First-principles data

Q: What does RPBE on r2SCAN geometries give for Cu impurity in Nb4N3 (space group I4/mmm) (rich conditions defined by equilibrium with the elemental solids or by vacancy formation energies falling to zero, other intermetallic or compound phases disregarded) (remark: the same calculation in r2SCAN missed its lab check)?
A: The equilibrium activation energy Q for diffusion via Nb vacancies in the Nb-rich limit, measured from its lowest-energy site is 4.45 eV and the activation energy for Nb-vacancy-mediated diffusion at equilibrium under N-rich conditions, referenced to the most stable site is 3.07 eV.

Task: estimate the r²SCAN result for Ru impurity in NbN (space group P-6m2) (rich conditions defined by equilibrium with the elemental solids or by vacancy formation energies falling to zero, other intermetallic or compound phases disregarded) (remark: this method missed its lab check).
Answer: equilibrium activation energy Q for diffusion via Nb vacancies in the Nb-rich limit, measured from its lowest-energy site 5.72 eV and activation energy for Nb-vacancy-mediated diffusion at equilibrium under N-rich conditions, referenced to the most stable site 3.06 eV